Simulation summary

| Crystal | Case | Method | Remark | Transition state energy (ETS) with respect to the isolated neutral DB, gaseous H2 and a hole at the Si0.75Ge0.25 valence band edge [eV] | EFS relative to isolated DB⁰ + H2(g) + h⁺ at the Si0.75Ge0.25 VBM [eV] |
|---|---|---|---|---|---|
| trivalent germanium center back-bonded to three silicon atoms near the SiO2/Si0.75Ge0.25(001) interface (relaxed Si0.75Ge0.25) | 0.5 Å into the Si0.75Ge0.25 from interface 2, total charge +1, reaction: Ge-H + H on an anion → bare Ge + H2 | DFT (r2SCAN) | one path at one site in one model; may include a change elsewhere in the stack; the same calculation in HSE06 missed its lab check | 0.79 | 0.57 |